Simulation summary

| formula | symmetry | case | functional | result |
|---|---|---|---|---|
| orthorhombic Na2ZnCl4 | Pnma | - | r2SCAN+rVV10 | net spin moment 0.00 μB/atom |
| monoclinic CaBiO2Cl | P2_1/m | - | r2SCAN+U | E_f -2.27 eV per atom |
| ZrTiFe2Co4 | P4/mmm | - | r²SCAN | maximum atomic magnetic moment μ_max 3.23 μB; saturation magnetic polarisation J_s 1.26 T; magnitude of the spin polarization at the Fermi level 41 %; lowest energy among non-FM spin configurations, referenced to FM 225.4 meV per magnetic atom |
| ScTi3Mn2Fe6 | P3m1 | double counting: fixed, kelvin: 600 | PBEsol+DMFT at 600 K with a fixed double counting, paramagnetic | calculated paramagnetic-phase band gap from dynamical mean-field theory 0.0 eV; DMFT mass renormalization 2.0; DMFT-calculated electronic heat capacity coefficient per f.u. 131.6 mJ/(mol K²); largest long-lived local moment along one axis in paramagnetic DMFT 1.3 μB; largest DMFT instantaneous on-site magnetic moment (z component) 2.45 μB |